DFT results

Calculations on Au$_{3}$Rb$_{4}$ [I$\bar{4}$3d, no. 220] with r2SCAN yield a minimum plasma frequency over polarization directions of 1.80 eV, a flat-surface solar absorptance of 76 %, a plasmonic quality factor −ε$_{1}$/ε$_{2}$ at 633 nm of 0.00, a power reflection coefficient at 633 nm of 3 %, a T$_{vis}$ (daylight, 10 nm thick film) of 91 % and a reflectance contrast between polarisations at 633 nm of 0 points.

With r²SCAN+rVV10, we obtain for β-lithium zirconium chloride [C2/m, no. 12] a mass density of 2.61 g/cm^3, a formation energy with respect to competing phases of -22 meV/atom and an atomization energy per atom of 4.07 eV atom⁻¹. In the lab, Li2ZrCl6 (phase not stated) shows a density of 2.5 g/cm³ (298 K).

Calculations on InLa$_{3}$O$_{6}$ [Cmc2$_{1}$, no. 36] with r²SCAN, for one domain at 0 K yield an absolute c-axis piezoelectric strain coefficient d$_{33}$ of 1.2 pC/N.

With r²SCAN, from the optical spectrum, we obtain for Li2Hg3 [P4/mbm] a Drude plasma energy ħω_p of 6.27 eV.

Calculations on ZnLiNaTe$_{2}$ [I$\bar{4}$m2, no. 119] with r²SCAN+rVV10 yield an E$_{form}$ of -0.84 eV atom⁻¹.

Calculations on RuZr$_{4}$As [I422, no. 97] with r²SCAN+rVV10 yield a mass density of 7.68 g/cm^3, an atomization energy per atom of 6.31 eV atom⁻¹ and a DOS(E$_{F}$) of 0.804 per eV per atom.

With HSE06, we obtain for CaSnAs$_{2}$O$_{8}$ [C2/m, no. 12] a calculated E$_{g}$ of 4.31 eV.

With r²SCAN+rVV10, averaged at 300 K, we obtain for RuZrTe [F$\bar{4}$3m, no. 216] a ⟨m$_{h}$*⟩ of 0.75 m₀.

With r²SCAN, for the best-conducting or the mean polarisation, we obtain for Sc2Ni3Si [P63/mmc] (remark: above a zero of ε1 at 2.09 eV that is too damped to count) a lowest plasmon energy for the electric field along the most conductive direction or averaged over directions of 15.83 eV.

Calculations on ordered CsI$_{1.5}$Br$_{0.5}$ [C2/m, no. 12] with r²SCAN+rVV10 yield an E$_{form}$ of -1.26 eV atom⁻¹.

With r2SCAN, we obtain for Li$_{2}$ZnSiO$_{4}$ (lithium zinc silicate) [I$\bar{4}$2m, no. 121] a mass density of 3.56 g/cm^3, a formation energy with respect to competing phases of 21 meV/atom and an atomization energy per atom of 5.06 eV atom⁻¹.

Calculations on needle-like SrHfSe3 [Pnma] with r²SCAN+rVV10 yield a mass density of 6.56 g/cm^3, a formation energy with respect to competing phases of 2 meV/atom and an atomization energy per atom of 5.23 eV atom⁻¹.

With isotropic Eliashberg theory in PBEsol, we obtain for ReWZr [Imma, no. 74] an isotropic Eliashberg T$_{c}$ of 0.8 K.

Calculations on SnAl$_{3}$Dy$_{2}$La$_{10}$ [Pmm2, no. 25] with r2SCAN yield a mass density of 6.48 g/cm^3, a formation energy with respect to competing phases of 23 meV/atom and a DOS(E$_{F}$) of 1.02 per eV per atom.

Calculations on TiCr$_{2}$Se$_{4}$ [C2/m, no. 12] with r2SCAN yield an average volume per atom of 20.3 A^3/atom.

With a model fitted to full electron-phonon transport (PBEsol, on bands fitted to HSE06's, with spin-orbit coupling), we obtain for LaHSe [P-6m2] (carriers: holes) a peak directionally averaged thermoelectric power factor for holes, predicted by a model fit to full matrix elements of 7.4 μW/(cm K²).

With PBEsol, we obtain for NiYSi [I4$_{1}$md, no. 109] an E$_{form}$ of -0.85 eV atom⁻¹.

Calculations on InPt$_{2}$Sb [P$\bar{3}$m1, no. 164] with r2SCAN yield an electrical resistivity of a square nanowire 8 nm wide at 300 K (r2SCAN) of 19.8 μΩ cm.

Calculations on anatase TiO2 [I41/amd] with r²SCAN with independent particles and G0W0's gap, at 315 nm yield a birefringence Δn at 315 nm for a photon energy below the direct gap of 0.203 and a n at 315 nm (for ħω < direct E$_{g}$) of 2.84.

Calculations on Nb2Se9 [P-1] with a symmetry test for polarity (on r²SCAN+rVV10's structure) yield an intrinsic coercive field of 0.0 MV/cm.

Calculations on AlB2-type CrB2 [P6/mmm] with r2SCAN yield a net magnetization of 0.00 μB per atom.

With r2SCAN, we obtain for Li$_{2}$Te (lithium telluride) [Fd$\bar{3}$m, no. 227] a mass density of 3.07 g/cm^3, a formation energy with respect to competing phases of 306 meV/atom and an atomization energy per atom of 2.70 eV atom⁻¹. As measured, Li2Te (Fm-3m) has a cohesive energy of 2.97 eV per atom (heats of formation). As measured, Li2Te (fluorite, Fm-3m) has a density of 3.39 g/cm³ (X-ray).

With HSE06, we obtain for Ga$_{2}$TlCl$_{7}$ [C2, no. 5] a calculated E$_{g}$ of 5.44 eV.

With r²SCAN+rVV10, we obtain for B1 lead telluride a compression modulus of 45 GPa. Experimentally, PbTe (Fm-3m) has a bulk modulus of 39.76 GPa (NaCl-type, 298 K, adiabatic).